We ran r2SCAN+rVV10 on CeSnAsN [R-3m] and found that its formation energy is -1.1 eV per atom. When a random alloy of HfZrCuSb3 [P-4m2] is calculated with DFT (r2SCAN), the formation energy is -0.5 eV per atom.